Calculated properties

[transition-state theory on HSE06//r2SCAN+rVV10 with r2SCAN+rVV10's prefactor] individual Mg atom on an uncovered AlN(10-10) substrate (remark: the same calculation in r2SCAN+rVV10 missed its lab check on barriers): surface-diffusion hop rate per path, second-lowest-barrier direction, 25 °C = 0.061 s⁻¹, surface-diffusion hop rate per path, second-lowest-barrier direction, 100 °C = 55 s⁻¹, surface-diffusion hop rate per path, second-lowest-barrier direction, 250 °C = 130000 s⁻¹, surface-diffusion hop rate per path, second-lowest-barrier direction, 400 °C = 9.9e+06 s⁻¹
[transition-state theory on PBEsol with r2SCAN+rVV10's prefactor] a single Mn adatom on Cu(110) under 3% of biaxial compression (remark: not checked against measurements): surface-diffusion hop rate per path, second-lowest-barrier direction, 25 °C = 2.6e-08 s⁻¹, surface-diffusion hop rate per path, second-lowest-barrier direction, 100 °C = 0.00030 s⁻¹, surface-diffusion hop rate per path, second-lowest-barrier direction, 250 °C = 13 s⁻¹, surface-diffusion hop rate per path, second-lowest-barrier direction, 400 °C = 4600 s⁻¹